At the r2SCAN meta-GGA level, a Bi dopant on a Sn site (Bi(Sn)) in rutile SnO2 in P42/mnm, tetragonal (most stable configuration of each charge state) (remark: the supercell may bias an open shell's anisotropy; not checked against measurements) shows a slope of the defect formation energy versus biaxial strain in the (001) plane (tensile positive) for charge state 0 of -112 meV/% and a formation energy change per unit tensile strain under [100] uniaxial stress, defect charge 0 of -22 meV/%.
At the HSE06 hybrid DFT level, a C dopant on a Si site complexed with a Zr dopant on a Si site (C(Si)–Zr(Si)) in alpha-quartz SiO2 (most stable configuration of each charge state) (remark: the supercell may bias an open shell's anisotropy; not checked against measurements) shows a biaxial strain coefficient of the formation energy ((001) plane, tensile strain positive) in charge state +1, Fermi energy at the valence-band maximum of -95 meV/%, a strain derivative of the defect formation energy for uniaxial stress along [100] (tensile strain positive), charge state +1, EF at the VBM, minimum over defect orientations of -52 meV/% and a maximum strain derivative of the defect formation energy over orientations, uniaxial tension along [100], charge state +1, Fermi level at the VBM of -34 meV/%.
At the r2SCAN meta-GGA level, a Zn dopant on an Al site complexed with a Zn dopant on an Al site (Zn(Al)–Zn(Al)) in sapphire (Al2O3) (most stable configuration of each charge state) (remark: the supercell may bias an open shell's anisotropy; not checked against measurements) shows a biaxial strain coefficient of the formation energy ((001) plane, tensile strain positive) in charge state -1, Fermi energy at the valence-band maximum of -339 meV/%, a strain derivative of the defect formation energy for uniaxial stress along [100] (tensile strain positive), charge state -1, EF at the VBM, minimum over defect orientations of -147 meV/% and a maximum strain derivative of the defect formation energy over orientations, uniaxial tension along [100], charge state -1, Fermi level at the VBM of -103 meV/%.
At the r2SCAN meta-GGA level, a Sc dopant on a Hf site complexed with a Ta dopant on a Hf site (Sc(Hf)–Ta(Hf)) in ferroelectric orthorhombic HfO2 (most stable configuration of each charge state) (remark: the supercell may bias an open shell's anisotropy; not checked against measurements) shows a biaxial strain coefficient of the formation energy ((001) plane, tensile strain positive) in charge state +1, Fermi energy at the valence-band maximum of 76 meV/% and a dE_f/dε (uniaxial stress ∥ [100], tensile ε > 0, q = +1, EF = E_VBM) of 25 meV/%.
At the HSE06 hybrid DFT level, a Li dopant on a Ga site complexed with a Zn dopant on a Ga site (Li(Ga)–Zn(Ga)) in monoclinic Ga2O3 (most stable configuration of each charge state) (remark: the supercell may bias an open shell's anisotropy; not checked against measurements) shows a slope of the defect formation energy versus biaxial strain in the (001) plane (tensile positive) for charge state 0 of -249 meV/% and a formation energy change per unit tensile strain under [100] uniaxial stress, defect charge 0 of -158 meV/%.
At the r2SCAN meta-GGA level, a F dopant on an O site complexed with a Si-on-Hf antisite defect (F(O)–Si(Hf)) in zircon-type HfSiO4 (most stable configuration of each charge state) (remark: the supercell may bias an open shell's anisotropy; not checked against measurements) shows a slope of the defect formation energy versus biaxial strain in the (001) plane (tensile positive) for charge state 0 of -1 meV/%, a strain sensitivity of the defect formation energy under [100] uniaxial tensile stress, signed minimum over orientations (q = 0) of -39 meV/% and a strain sensitivity of the defect formation energy under [100] uniaxial tensile stress, signed maximum over orientations (q = 0) of 38 meV/%.
At the r2SCAN meta-GGA level, a Mg dopant on a Hf site complexed with a W dopant on a Hf site (Mg(Hf)–W(Hf)) in ordered Hf0.5Zr0.5O2 in Pc, monoclinic (ordered alloy, ground-state structure in each charge state) (remark: the supercell may bias an open shell's anisotropy; not checked against measurements) shows a biaxial strain coefficient of the formation energy ((001) plane, tensile strain positive) in charge state -1, Fermi energy at the valence-band maximum of 56 meV/% and a dE_f/dε (uniaxial stress ∥ [100], tensile ε > 0, q = -1, EF = E_VBM) of 30 meV/%.
According to HSEsol, a Li dopant on a Mg site complexed with a Na dopant on a Mg site (Li(Mg)–Na(Mg)) in periclase (MgO) (most stable configuration of each charge state) (remark: the supercell may bias an open shell's anisotropy; not checked against measurements) has a biaxial strain coefficient of the defect formation energy ((001) plane, tensile positive), lowest value over all orientations, charge state -1, Fermi energy at the valence-band edge of -97 meV/%, a largest (most positive) strain derivative of the formation energy among defect orientations, (001) biaxial tension, charge state -1, Fermi level at the valence band maximum of -77 meV/%, a strain derivative of the defect formation energy for uniaxial stress along [110] (tensile strain positive), charge state -1, EF at the VBM, minimum over defect orientations of -66 meV/% and a maximum strain derivative of the defect formation energy over orientations, uniaxial tension along [110], charge state -1, Fermi level at the VBM of -12 meV/%.
At the r2SCAN meta-GGA level, a Fe dopant on a Ge site (Fe(Ge)) in argutite (GeO2) (most stable configuration of each charge state) (remark: the supercell may bias an open shell's anisotropy; not checked against measurements) shows a slope of the defect formation energy versus biaxial strain in the (001) plane (tensile positive) for charge state 0 of 45 meV/% and a formation energy change per unit tensile strain under [100] uniaxial stress, defect charge 0 of 12 meV/%.